Simulation summary

Crystal  Space group  Functional  Remark  Result
cubic Co2MnSi(110) on top of orthorhombic La3TaO7(001)  -  r2SCAN+rVV10  -  shortest interatomic distance across the interface 1.76 angstrom; interface dipole barrier 1.38 eV
B8C4Mo7Sc4V  #38  r²SCAN  -  K_0 263 GPa
rhombohedral La4Ti3O12(10-14) on top of cubic C(100)  -  r2SCAN+rVV10  -  shortest interatomic distance across the interface 1.25 angstrom
CsLaO2  #166  r²SCAN  -  net magnetic moment μ 0.00 μB per atom
In0.1875Ga0.8125As0.25Sb0.75/In0.1875Al0.8125As0.1875Sb0.8125 grown on GaSb(001)  -  HSE06 + SOC  -  conduction band offset E_c(In0.1875Al0.8125As0.1875Sb0.8125) − E_c(In0.1875Ga0.8125As0.25Sb0.75) 0.801 eV; valence band offset E_v(In0.1875Ga0.8125As0.25Sb0.75) − E_v(In0.1875Al0.8125As0.1875Sb0.8125) 0.343 eV; calculated energy gap of In0.1875Ga0.8125As0.25Sb0.75 0.313 eV; calculated energy gap of In0.1875Al0.8125As0.1875Sb0.8125 1.46 eV
orthorhombic Ag2GeO3(011) on top of tetragonal CdZnTe2(100) [zincblende (110)]  -  r2SCAN+rVV10  -  W_sep 1.21 J m-2; shortest interatomic distance across the interface 2.21 angstrom; interface dipole barrier 0.0946 eV
wurtzite-kesterite Ag2ZnSiS4(010) on top of cubic Si(111)  -  r2SCAN+rVV10  -  shortest interatomic distance across the interface 2.29 angstrom
cubic K2O(111) on top of tetragonal Sr2TiO4(001), lattice match 2  -  r2SCAN+rVV10  -  W_sep 0.522 J m-2; shortest interatomic distance across the interface 2.52 angstrom; interface dipole barrier -0.946 eV
cubic ZrO2(111)/InSe(0001) (P63/mmc)  -  r2SCAN+rVV10 with HSE06 band edges  -  valence band offset E_v(ZrO2) − E_v(InSe) -2.36 eV; conduction band offset E_c(ZrO2) − E_c(InSe) 1.51 eV
face-centered cubic Al(100) on top of hexagonal PbI2(0001) [4H polytype]  -  r2SCAN+rVV10  -  shortest interatomic distance across the interface 3.65 angstrom; interface dipole barrier 0.138 eV
α-GaF3(10-14)/columbite-type MgNb2O6(010)  -  r2SCAN+rVV10 with HSE06 band edges  -  valence band offset E_v(GaF3) − E_v(MgNb2O6) -1.89 eV; conduction band offset E_c(GaF3) − E_c(MgNb2O6) 0.687 eV
hexagonal AlN(11-20)/α-Li2O(111)  -  r2SCAN+rVV10 with HSE06 band edges  -  valence band offset E_v(AlN) − E_v(Li2O) 0.845 eV; conduction band offset E_c(AlN) − E_c(Li2O) -0.178 eV
cubic Y3Al5O12(110)/tetragonal Bi2O2Se(103)  -  r2SCAN+rVV10 with HSE06 band edges  -  valence band offset E_v(Y3Al5O12) − E_v(Bi2O2Se) -1.93 eV; conduction band offset E_c(Y3Al5O12) − E_c(Bi2O2Se) 3.37 eV
Pnnm OsP2(010) on P63/mmc MoSe2(0001)  -  r2SCAN+rVV10 with HSE06 band edges  -  valence band offset E_v(OsP2) − E_v(MoSe2) -0.657 eV; conduction band offset E_c(OsP2) − E_c(MoSe2) -0.681 eV
cubic Xe(110) on top of orthorhombic Ca2Si(011)  -  r2SCAN+rVV10  -  W_sep 0.135 J m-2; shortest interatomic distance across the interface 3.47 angstrom; interface dipole barrier -0.512 eV
Im-3m Mo(110) on I41/amd HfSiO4(110)  -  r2SCAN+rVV10  this method failed a lab check: work of separation  W_sep 1.68 J m-2